{"formula": "hafnium zirconium oxide (HfZrO₄)", "sg": "Cmmm", "case": "Fe_Hf", "xc": "DFT (r2SCAN)", "distance from the Fe atom to its nearest neighbour, O (charge -2) [Å]": 2.10, "displacement of the Fe atom from the lattice site (charge -2) [Å]": 0.00, "distance from the Fe atom to its nearest neighbour, O (charge -3) [Å]": 2.10, "displacement of the Fe atom from the lattice site (charge -3) [Å]": 0.00}
{"formula": "β-Ga2O3", "sg": "C2/m", "case": "Fe on Ga's site, on the 4i site with 6 O neighbours at a mean 2.00 Å", "xc": "hybrid DFT (HSE06)", "distance from the Fe atom to its nearest neighbour, O (charge +2) [Å]": 1.81, "displacement of the Fe atom from the lattice site (charge +2) [Å]": 0.02, "distance from the Fe atom to its nearest neighbour, O (charge +1) [Å]": 1.84, "displacement of the Fe atom from the lattice site (charge +1) [Å]": 0.05, "distance from the Fe atom to its nearest neighbour, O (charge 0) [Å]": 1.95, "displacement of the Fe atom from the lattice site (charge 0) [Å]": 0.04}
{"formula": "rutile O₂Sn", "sg": "P4₂/mnm", "case": "Fe_Sn", "xc": "hybrid DFT (HSE06)", "remark": "this charge state isn't settled", "distance from the Fe atom to its nearest neighbour, O (charge +2) [Å]": 1.81, "displacement of the Fe atom from the lattice site (charge +2) [Å]": 0.15, "distance from the Fe atom to its nearest neighbour, O (charge +1) [Å]": 1.89, "displacement of the Fe atom from the lattice site (charge +1) [Å]": 0.00, "distance from the Fe atom to its nearest neighbour, O (charge 0) [Å]": 1.88, "displacement of the Fe atom from the lattice site (charge 0) [Å]": 0.00}
{"formula": "α-Al₂O₃", "sg": "R3̄c", "case": "Fe_Al", "xc": "DFT (r2SCAN)", "distance from the Fe atom to its nearest neighbour, O (charge +2) [Å]": 1.81, "displacement of the Fe atom from the lattice site (charge +2) [Å]": 0.06, "distance from the Fe atom to its nearest neighbour, O (charge -1) [Å]": 1.94, "displacement of the Fe atom from the lattice site (charge -1) [Å]": 0.12, "distance from the Fe atom to its nearest neighbour, O (charge -2) [Å]": 2.02, "displacement of the Fe atom from the lattice site (charge -2) [Å]": 0.23}
{"formula": "cuprite Cu₂O", "case": "Feᵢ", "xc": "DD-RSH-CAM", "remark": "the guest may have taken a host atom's site; this charge state isn't settled", "distance from the Fe atom to its nearest neighbour, O (charge +2) [Å]": 1.88}
{"formula": "alpha-quartz GeO2", "sg": "P3121", "case": "Fe on Ge's site", "xc": "DD-RSH-CAM", "distance from the Fe atom to its nearest neighbour, O (charge -1) [Å]": 1.84, "displacement of the Fe atom from the lattice site (charge -1) [Å]": 0.09}
{"formula": "tetragonal BaTiO3", "sg": "P4mm", "case": "interstitial Fe", "xc": "DFT (r2SCAN)", "remark": "the perfect host is probably unstable at 0 K; this charge state isn't settled", "distance from the Fe atom to its nearest neighbour, O (charge +4) [Å]": 1.80, "distance from the Fe atom to its nearest neighbour, O (charge +3) [Å]": 1.82, "distance from the Fe atom to its nearest neighbour, O (charge +2) [Å]": 1.89, "distance from the Fe atom to its nearest neighbour, O (charge +1) [Å]": 1.90}
{"formula": "bixbyite In₂O₃", "sg": "Ia3̄", "case": "Feᵢ", "xc": "DD-RSH-CAM", "remark": "this charge state isn't settled", "distance from the Fe atom to its nearest neighbour, O (charge +4) [Å]": 1.94, "distance from the Fe atom to its nearest neighbour, O (charge +3) [Å]": 1.95, "distance from the Fe atom to its nearest neighbour, O (charge +2) [Å]": 2.00}
{"formula": "zinc indium gallium oxide (ZnInGaO₄)", "sg": "R3m", "case": "Feᵢ", "xc": "DFT (r2SCAN)", "distance from the Fe atom to its nearest neighbour, O (charge +2) [Å]": 2.00, "distance from the Fe atom to its nearest neighbour, O (charge +1) [Å]": 1.86}
{"formula": "tetragonal O₃PbTi", "case": "Feᵢ", "xc": "DD-RSH-CAM", "remark": "this charge state isn't settled", "distance from the Fe atom to its nearest neighbour, O (charge +3) [Å]": 1.89, "distance from the Fe atom to its nearest neighbour, O (charge +2) [Å]": 1.93, "distance from the Fe atom to its nearest neighbour, O (charge +1) [Å]": 1.93, "distance from the Fe atom to its nearest neighbour, O (charge 0) [Å]": 1.98}
{"formula": "zircon-type HfO₄Si", "case": "Fe_Hf", "xc": "DFT (r2SCAN)", "remark": "this charge state isn't settled", "distance from the Fe atom to its nearest neighbour, O (charge -2) [Å]": 2.12, "displacement of the Fe atom from the lattice site (charge -2) [Å]": 0.16}
{"formula": "magnesium oxide (MgO)", "case": "Fe_Mg", "xc": "DD-RSH-CAM", "distance from the Fe atom to its nearest neighbour, O (charge +2) [Å]": 1.93, "displacement of the Fe atom from the lattice site (charge +2) [Å]": 0.13, "distance from the Fe atom to its nearest neighbour, O (charge +1) [Å]": 2.04, "displacement of the Fe atom from the lattice site (charge +1) [Å]": 0.00, "distance from the Fe atom to its nearest neighbour, O (charge 0) [Å]": 2.10, "displacement of the Fe atom from the lattice site (charge 0) [Å]": 0.00}
{"formula": "anatase O₂Ti", "sg": "I4₁/amd", "case": "Fe_Ti", "xc": "hybrid DFT (HSE06)", "distance from the Fe atom to its nearest neighbour, O (charge -1) [Å]": 1.98, "displacement of the Fe atom from the lattice site (charge -1) [Å]": 0.01, "distance from the Fe atom to its nearest neighbour, O (charge -2) [Å]": 2.04, "displacement of the Fe atom from the lattice site (charge -2) [Å]": 0.01}
{"formula": "α-quartz SiO2", "sg": "P3221", "case": "Fe on Si's site", "xc": "DD-RSH-CAM", "distance from the Fe atom to its nearest neighbour, O (charge +2) [Å]": 1.71, "displacement of the Fe atom from the lattice site (charge +2) [Å]": 0.09, "distance from the Fe atom to its nearest neighbour, O (charge +1) [Å]": 1.75, "displacement of the Fe atom from the lattice site (charge +1) [Å]": 0.30, "distance from the Fe atom to its nearest neighbour, O (charge 0) [Å]": 1.79, "displacement of the Fe atom from the lattice site (charge 0) [Å]": 0.14}